First-principles data

Q: What does ωB97M-V//ωB97X-D3(BJ) give for gaseous ZrOF (name: fluorooxozirconium)?
A: The Zr 5s share of the extra electron's orbital in the relaxed anion is 70 %, the Zr 4d share of the extra electron's orbital in the relaxed anion is 16 %, the share of the extra electron's orbital in the relaxed anion that lies outside the free atoms' occupied shells is 12 % and the root-mean-square radius of the extra electron's orbital in the relaxed anion is 2.3 Å.

Q: What does ωB97M-V//ωB97X-D3(BJ) give for gaseous ZrBr2 (name: zirconium dibromide) (remark: a ground state's spin is unsure)?
A: The Zr 5s share of the extra electron's orbital in the relaxed anion is 60 %, the Zr 4d share of the extra electron's orbital in the relaxed anion is 38 % and the root-mean-square radius of the extra electron's orbital in the relaxed anion is 2.2 Å.

Task: estimate the ωB97M-V//ωB97X-D3(BJ) result for gaseous ZrCl(OEt) (name: chloro(ethoxo)zirconium).
Answer: Zr 5s share of the extra electron's orbital in the relaxed anion 67 %, Zr 4d share of the extra electron's orbital in the relaxed anion 28 %, share of the extra electron's orbital in the relaxed anion that lies outside the free atoms' occupied shells 5 % and root-mean-square radius of the extra electron's orbital in the relaxed anion 2.4 Å

Q: What does ωB97M-V//ωB97X-D3(BJ) give for gaseous Zr(NH2)2 (name: diamidozirconium)?
A: The Zr 5s share of the extra electron's orbital in the relaxed anion is 64 %, the Zr 4d share of the extra electron's orbital in the relaxed anion is 18 %, the share of the extra electron's orbital in the relaxed anion that lies outside the free atoms' occupied shells is 14 % and the root-mean-square radius of the extra electron's orbital in the relaxed anion is 2.8 Å.

Task: estimate the ωB97M-V//ωB97X-D3(BJ) result for gaseous ZrClI (name: chloroiodozirconium) (remark: a ground state's spin is unsure).
Answer: Zr 5s share of the extra electron's orbital in the relaxed anion 58 %, Zr 4d share of the extra electron's orbital in the relaxed anion 39 % and root-mean-square radius of the extra electron's orbital in the relaxed anion 2.2 Å